First-principles data

crystal  space group  theory  remark  DOS within ~0.2 eV of EF [states/eV per atom]
Ga2AsSb  R3m  DFT-PBE  doubtful  0.034
W₂Zr₂C₃  R3m  DFT-PBEsol  -  0.436